Calculated properties

amorphous In-Ga oxide (In:Ga = 3:1), O atom (bonded to 3 In; 2.97 Å from the defect) at interstitial H (charge -1; as H on metal; nearest metals In at 1.9 Å, In at 1.9 Å, In at 2.4 Å, In at 3.1 Å and In at 3.2 Å); HSE06 on r²SCAN geometries (remark: such values missed their lab check; a learned potential made the glass; usually not the lowest form at this charge); nuclear quadrupole coupling constant C_Q of ¹⁷O: 5.09 MHz
bare Ru(0001), band of the C-O stretch of O bonded to C and Cu (one mode per cell) at the reacting site after the step Cu(acac)2 → Cu(acac)* + acac*, 1.0 nm² cell; r²SCAN+rVV10 (remark: such values missed their lab check in r2SCAN+rVV10; the product may have lower forms); harmonic wavenumber: 1526 1/cm; harmonic vibrational frequency upon H-to-D isotopic substitution: 1503 1/cm
interstitial-type H defect near the boundary of non-crystalline Al₂O₃ on non-crystalline Si₃N₄, 3.8 Å deep in the amorphous Si₃N₄ measured from interface #2, number of bonds: 1 to N for charge +1 e, 1 to Si for charge -1 e; HSE06 (remark: one site in one model; its rebonding leaves an atom further out short of a bond; the H stays a proton, with its electrons on the stack's own atoms); net spin magnetic moment in charge state 0: 1 μB; distance from the H atom to its nearest bonded neighbor, N, in the 0 charge state: 1.008 Å; intrinsic atomic orbital charge, H atom, q = 0: 0.32 e; maximum Hirshfeld spin moment on a single atom (Si), charge state 0: 0.51 μB
4H-SiC(0001) with one H on each top Si atom, recoil ejection of C from the surface, θ = 25° from the outward normal, φ random over open azimuths, C with 4 C-Si surface bonds sitting 2.10 Å beneath the highest atom, 0.98 nm² cell, T = 0 K; r²SCAN+rVV10 on r²SCAN geometries (remark: not checked against measurements); ΔE for removal of neutral C to infinity (all atoms frozen): 13.32 eV